First-principles data

| Compound | Symmetry | System | Functional | Remark | Result |
|---|---|---|---|---|---|
| BN | F-43m | vacancy of N next to interstitial H, charge +1, spin 1/2, about C3v symmetry, nucleus: N with 4 B at 1.54 to 1.56 Å, 2.21 Å from the atom with the most spin, mean of 3 alike | PBEsol on HSE06 geometries | - | a_iso(¹⁴N) 4.11 MHz; ¹⁴N anisotropic hyperfine constant b (A∥ = a + 2b) 1.07 MHz; Voronoi spin population of the atom 0.014 electrons |
| reaction Sc(Me-amd)Cp2* → ScCp2* + Me-amd* on Al/Sc-terminated Al3Sc(111) precovered with 6.9 CH3 per nm² | - | 2.03 nm² cell, Me-amd: N,N'-dimethylacetamidinate | RPBE//rev-vdW-DF2 | the layer rearranges into a higher form than its reference, and a lower one may exist; DFT didn't follow the whole path | Ea,app (from the gas-phase reactant) 4.71 eV |
| O interstitial near the amorphous La₂O₃/amorphous SiO₂ interface | - | d = 3.2 Å from interface 1 into a-La₂O₃, first shell: 4 La / 1 O (charge +2), 4 La (charge -2) | TASK | one site in one model; includes a wider rearrangement of the stack; the defect moves or rebonds away from this site; not converged with the cell's size; the same calculation in HSE06 missed its lab check | effective correlation energy U_eff at charge state +1 -0.46 eV |
| normal spinel Al₂MgO₄ | - | interstitial tungsten (Wᵢ) | HSE06 hybrid DFT | a lower state may be missing; this method missed its lab check on levels | zero-phonon energy for electron capture at a centre of charge +4 4.47 eV; relaxation energy for electron capture in charge state +4 1.13 eV; average phonon energy ⟨ħω⟩ for electron trapping at a defect of charge +4 92 meV; lower limit of the Huang-Rhys parameter for electron capture at q = +4 12.3; classical energy barrier to non-radiative electron capture by the defect in charge state +4 2.47 eV; luminescence peak if a centre of charge +4 captures an electron radiatively 3.34 eV |
| oxidation by aqueous H₂O₂ plus NH₃ of the Si-Si back bond of SiHF-Si on an edge of an H-capped Si10 cluster ((100) model) | - | 3 additional explicit water molecules, 1 M preassociated etchant, stepwise oxidation | ωB97M-V/SMD//B3LYP-D4 | this method missed its lab check; in ωB97M-V/SMD it lies below a neighboring minimum, so is no barrier from that side | Gibbs free energy of the first transition state (Si-O bond formation and H transfer) relative to the separated reactants at 25 °C 20.8 kJ mol⁻¹ |
| zinc-blende GaP | F-43m | Pt on Ga's site, net spin 1 μB at charge -2 and 0 μB at charge -3 | DD-r2SCAN | such barriers missed their lab check, and real ones can be far lower | classical thermal barrier for electron capture from the 1D configuration-coordinate model, starting charge state -2 0.01 eV; activation barrier for capture of an electron at charge -2, Marcus model 0.01 eV |
| Langmuir–Hinshelwood step Ni(tmeda)Cl₂* + AlI₃* → Ni(tmeda)Cl* + AlClI₃* on Al-terminated NiAl(100) | - | tmeda: tetramethylethylenediamine | rev-vdW-DF2 | this method missed its lab check; the barrier may be far too high, as the path may not begin at the reactant's lowest pose; only an estimate, as no saddle converged; further bonds break past the saddle | Ea relative to separately adsorbed reactants 0.51 eV |
| OH-terminated α-Al₂O₃(0001) with 15.3 bridging OH nm⁻² | - | band of the O-H stretch of hydrogen-bonded OH bonded to two Al (one mode per cell) at the reacting site after the step O-H* + SiH3(NSi2H6) → O-SiH3* + disilazane, 1.4 nm² surface cell | DFT (PBEsol) | not checked against measurements; the product may have lower forms | IR intensity per cell with the field normal to the surface 61 km/mol |
| monoclinic HfO₂ | - | silicon–tungsten complex (Si_{Hf}–W_{Hf}), charge 0, spin 1, about C1 symmetry, nucleus: Hf with 7 O at 2.07 to 2.30 Å, 3.33 Å from the atom with the most spin | HSE06 hybrid DFT | - | Voronoi spin population of the atom 0.005 electrons; s contribution to the site's PAW-sphere spin magnetisation 0.001 electrons; d-projected spin magnetization within the atom's PAW sphere 0.004 electrons |
| reaction Si₃H₈* → SiH₃SiH₂* + SiH₃* on Si-terminated NiSi₂(111) whose surface already holds 5.2 CH₂CHCH₂ per nm² | - | supercell area of 1.15 nm² | rev-vdW-DF2 | this method missed its lab check on clean surfaces' barriers; the surface itself rearranges; the layer has a lower arrangement that the search missed; the search may have missed a lower arrangement of the layer; no saddle, and the path may rise further | barrier along the proposed path, relative to the adsorbed reactant 2.93 eV |
| 4H-SiC | P63mc | C on Si's site next to Sc on Si's site, in its lowest form at each charge | HSE06 hybrid DFT | not checked against measurements | defect relaxation volume in charge state +1 at EF = E_VBM -0.4 Å³; relaxation volume in charge state +1 with the Fermi level at the conduction band minimum -0.1 Å³; sensitivity of the defect formation energy to biaxial tensile strain in the (001) plane, charge state +1, electron chemical potential at the VBM -66 meV/%; strain derivative of the defect formation energy for uniaxial stress along [100] (tensile strain positive), charge state +1, EF at the VBM, minimum over defect orientations -49 meV/%; strain coefficient of the formation energy (tension positive) for uniaxial loading along [100] with free lateral relaxation, most positive over orientations, charge +1, Fermi level at EV 13 meV/% |
| gaseous MoF5(hmds) | - | name: (bis(trimethylsilyl)amido)pentafluoromolybdenum | binary-encounter-Bethe (BEB) theory on Hartree-Fock orbitals with an ωB97M-V threshold | not checked against measurements | peak electron-impact TICS 30.2 Å²; energy of the electron-impact ionisation cross-section maximum 88 eV |